[optB88-vdW//r2SCAN+rVV10] clean (110) surface of tungsten, ZrCl4 adsorbed on a full inhibitor layer of butanethiol (bound by BuSH → C4H9S* + ½ H2; 6.1 per nm²), 1.48 nm² supercell (remark: not checked against measurements): adsorption energy of the intact molecule, negative when bound = -0.50 eV
[r2SCAN+rVV10] clean (0001) surface of ruthenium, tetrakis(dimethylamido)hafnium adsorbed on a full inhibitor layer of 1-hexene (bound by BuCHCH2 → C6H11* + ½ H2; 4.4 per nm²), 1.57 nm² supercell (remark: not checked against measurements): adsorption energy of the intact molecule, negative when bound = -0.73 eV
[optB88-vdW//r2SCAN+rVV10] O-precovered Mo(110) (θ = 0.5 ML, threefold hollows, 2×1 structure), HfCl4 adsorbed on a full inhibitor layer of (dimethylamino)trimethylsilane (bound by SiMe3(NMe2) → SiC3H9* + C2H6N*; 1.1 per nm²), less one molecule per cell,, 1.82 nm² supercell (remark: not checked against measurements): adsorption energy of the intact molecule, negative when bound = -2.33 eV
[optB88-vdW//r2SCAN+rVV10] a-HfO2 with a surface OH coverage of 6.7 per nm², trimethylindium adsorbed on a full inhibitor layer of aniline (bound by aniline + OH* → C6H6N* + H2O; 4.2 per nm²), less one molecule per cell,, 1.19 nm² supercell (remark: not checked against measurements; one patch of a glass that a learned potential made): adsorption energy of the intact molecule, negative when bound = -0.88 eV
[optB88-vdW//r2SCAN+rVV10] disordered RuO2 on Ru(0001) with an OH density of 3.8 nm⁻² (ruthenium native-oxide model), MoCl5 adsorbed on a full inhibitor layer of aniline (bound by aniline + OH* → C6H6N* + H2O; 3.8 per nm²), 1.57 nm² supercell (remark: not checked against measurements; its electronic state is in doubt; one patch of a glass that a learned potential made; the adsorbed precursor is ionized, so this holds only at about one per cell): adsorption energy of the intact molecule, negative when bound = -1.12 eV
[r2SCAN+rVV10] pristine (100) surface of TiN, Mo(CO)6 adsorbed on a full inhibitor layer of ethanethiol (bound by EtSH → C2H5S* + ½ H2; 5.0 per nm²), less one molecule per cell,, 1.78 nm² supercell (remark: not checked against measurements): adsorption energy of the intact molecule, negative when bound = -0.72 eV
[ωB97M-V//r2SCAN+rVV10] amorphous SiO2 with 4.1 OH per nm², carrying the product of O-H* + Ru(EtCp)(NC4H4) → O-Ru(EtCp)* + pyrrole, H2 adsorbed, 1.45 nm² cell (remark: not checked against measurements; one patch of a glass that a learned potential made; the precursor's own reaction is doubtful; the slab has a lower form): adsorption energy of the intact molecule, negative when bound = -0.45 eV
[rev-vdW-DF2//r2SCAN+rVV10] clean (111) surface of copper, (1-ethyl-1,4-cyclohexadiene)(ethylbenzene)ruthenium adsorbed on a full inhibitor layer of 3-hexyne (bound by hexyne → C6H9* + ½ H2; 2.7 per nm²), 1.48 nm² supercell (remark: not checked against measurements): adsorption energy of the intact molecule, negative when bound = -0.61 eV
[optB88-vdW//r2SCAN+rVV10] clean (0001) surface of cobalt, HfCl4 adsorbed on a full inhibitor layer of trimethoxy(propyl)silane (bound by Si(nPr)(OMe)3 → SiC6H15O3* + ½ H2; 1.4 per nm²), 1.47 nm² supercell (remark: not checked against measurements; the inhibitors move aside, over an unknown barrier): adsorption energy of the intact molecule, negative when bound = -2.51 eV
[RPBE//r2SCAN+rVV10] clean (111) surface of platinum, (1,3-cyclohexadiene)(p-cymene)ruthenium adsorbed, 1.07 nm² supercell (remark: not checked against measurements; crowded by its periodic images; its electronic state is in doubt; the adsorbed molecule has a nearly broken bond): adsorption energy of the intact molecule, negative when bound = 0.94 eV